Calculated properties

According to DFT (PBEsol), a substitutional germanium impurity at the aluminum site (Ge_Al) in B20 AlPt (P2₁3) (substituted fraction x = 1/16) has a substitutional energy of 1.4 eV. At the r2SCAN meta-GGA level, a substitutional palladium impurity at the platinum site (Pd_Pt) in trigonal BPt₂Y (P3₂12) (substituted fraction x = 1/18) shows a substitutional energy of 0.6 eV. At the vdW-DF2 level, a substitutional zirconium impurity at the calcium site (Zr_Ca) in orthorhombic CaCuIn₂ (Cmcm) (substituted fraction x = 1/8) (remark: doubtful: it includes the strain energy of another functional's geometry) shows a substitutional energy of 1.7 eV. According to MS-PBEl, a substitutional gallium impurity at the silicon site (Ga_Si) (site 1 of 3) in orthorhombic FePt₃Si₄Y₂ (C222) (substituted fraction x = 1/12) (remark: doubtful: it includes the strain energy of another functional's geometry) has a substitutional energy of 0.0 eV. At the r2SCAN+rVV10 level, Pb substituting for Bi in NiBiF5 (C2/c) (1 in 4) (remark: not the ground state; doubtful: it includes the strain energy of another functional's geometry) shows a substitutional energy of 1.1 eV. According to PET-OMat-S (machine-learned potential), As substituting for Te (site 2 of 4) in WMoS2Te2 (Pm) (1 in 8) (remark: doubtful: it includes the strain energy of another functional's geometry) has a substitutional energy of 0.5 eV. At the r2SCAN+D3(BJ) level, a substitutional bismuth impurity at the sulfur site (Bi_S) (site 4 of 4) in rhombohedral S₄TaW (R3m) (substituted fraction x = 1/16) shows a substitutional energy of 2.6 eV. At the r2SCAN meta-GGA level, a substitutional oxygen impurity at the nitrogen site (O_N) (next to 2 Hf and 4 Ti) in tetragonal ordered Hf₀.₇₅Ti₀.₂₅N (P4/mmm) (substituted fraction x = 1/16) shows a substitutional energy of -1.5 eV. According to mBEEF, I substituting for S (5-fold site) in CrV2S4 (P-1) (1 in 16) (remark: doubtful: it includes the strain energy of another functional's geometry) has a substitutional energy of 2.6 eV. According to r2SCAN+SOC, a substitutional lead impurity at the gallium site (Pb_Ga) (site 1 of 3) in tetragonal Ga₄Pd₃PtSr₂ (P4̄m2) (substituted fraction x = 1/16) (remark: doubtful: it includes the strain energy of another functional's geometry) has a substitutional energy of 0.7 eV. At the DFT (PBEsol) level, a substitutional cadmium impurity at the lithium site (Cd_Li) in hexagonal AgBa₂LiP₂ (P6̄m2) (substituted fraction x = 1/4) shows a substitutional energy of 0.9 eV. According to rVV10, a substitutional chromium impurity at the tantalum site (Cr_Ta) (site 1 of 2) in 6R-S₂Ta (substituted fraction x = 1/8) has a substitutional energy of 1.0 eV. According to DFT (PBEsol), Pb substituting for Sn in CdGa2SnAs4 (I-42m) (1 in 5) has a substitutional energy of 0.7 eV. According to SOGGA11, a substitutional gallium impurity at the aluminum site (Ga_Al) in tetragonal AlPt₅Si (P4/mmm) (substituted fraction x = 1/4) has a substitutional energy of 1.3 eV. According to BEEF-vdW, a substitutional mercury impurity at the copper site (Hg_Cu) (site 1 of 2) in orthorhombic AsCu₃S₄ (Pmn2₁) (substituted fraction x = 1/12) (remark: doubtful: it includes the strain energy of another functional's geometry) has a substitutional energy of 1.1 eV. According to r2SCAN meta-GGA, a substitutional silver impurity at the titanium site (Ag_Ti) in tetragonal S₂Ti (I4₁/amd) (substituted fraction x = 1/8) has a substitutional energy of 6.0 eV. According to DFT-LDA, a substitutional antimony impurity at the germanium site (Sb_Ge) (site 3 of 3) in tetragonal ordered Ge₀.₆₂₅Si₀.₃₇₅ (P4̄m2) (substituted fraction x = 1/20) (remark: doubtful: it includes the strain energy of another functional's geometry) has a substitutional energy of 0.9 eV. According to DFT (PBEsol), Al substituting for Sn (site 1 of 3) in Sr2Cu3ZnSn4 (C222) (1 in 12) has a substitutional energy of 0.2 eV. At the r2SCAN meta-GGA level, a substitutional lithium impurity at the palladium site (Li_Pd) (site 2 of 5) in tetragonal HfIn₃Pd₁₂ (P4/mmm) (substituted fraction x = 1/24) shows a substitutional energy of -0.5 eV. At the DFT (PBEsol) level, an yttrium substitutional (Y_Ta) in α-Ta (substituted fraction x = 1/32) shows a substitutional energy of 1.8 eV. At the r2SCAN+SOC level, a substitutional antimony impurity at the tantalum site (Sb_Ta) in hexagonal NTa₂ (P3̄1m) (substituted fraction x = 1/18) (remark: doubtful: it includes the strain energy of another functional's geometry) shows a substitutional energy of 4.5 eV. According to PET-OMat-S (machine-learned potential), a substitutional gold impurity at the copper site (Au_Cu) in monoclinic AsCuPd₆ (C2/m) (substituted fraction x = 1/4) has a substitutional energy of 0.9 eV. According to r2SCAN+rVV10, a substitutional fluorine impurity at the oxygen site (F_O) (site 3 of 3) in monoclinic FeKO₆Ti₂ (C2/c) (substituted fraction x = 1/24) (remark: not the ground state; doubtful: it includes the strain energy of another functional's geometry) has a substitutional energy of -0.5 eV. At the DFT (PBEsol) level, a substitutional iron impurity at the aluminum site (Fe_Al) (site 1 of 2) in D022 Al₃Ta (substituted fraction x = 1/27) shows a substitutional energy of 1.0 eV.